- reaction Co(acac)3(g) + 9/2 SiH2I2(g) → CoSi2(s) + 5/2 SiI2(g) + 9/2 C2H2(g) + 6 CO(g) + 21/2 H2(g) + 4 I(g), acac: acetylacetonate: RPBE//rev-vdW-DF2 (remark: this method missed its lab check, putting depositions too far uphill) E<sub>elec</sub>(products) − E<sub>elec</sub>(reactants) 25.91 eV, reaction free energy ΔG(T = 200 °C, p<sub>i</sub> = 1 bar for each gas) 9.07 eV, reaction free energy ΔG(T = 300 °C, p<sub>i</sub> = 1 bar for each gas) 6.06 eV, reaction free energy ΔG(T = 400 °C, p<sub>i</sub> = 1 bar for each gas) 3.03 eV
- clean (111) surface of copper, inhibitor layer of ethanethiol (bound by EtSH → C2H5S* + ½ H2), 1.48 nm² supercell: rev-vdW-DF2//r2SCAN+rVV10 (remark: r2SCAN+rVV10 missed its lab check on layers' densities and losses) stepwise reaction energy per added molecule for a coverage increase from 0 to 0.7 molecules/nm² -1.10 eV, stepwise reaction energy per added molecule for a coverage increase from 0.7 to 1.3 molecules/nm² -1.10 eV, stepwise reaction energy per added molecule for a coverage increase from 1.3 to 2 molecules/nm² -1.19 eV, stepwise reaction energy per added molecule for a coverage increase from 2 to 2.7 molecules/nm² -1.07 eV, stepwise reaction energy per added molecule for a coverage increase from 2.7 to 3.4 molecules/nm² -1.22 eV, stepwise reaction energy per added molecule for a coverage increase from 3.4 to 4 molecules/nm² -1.13 eV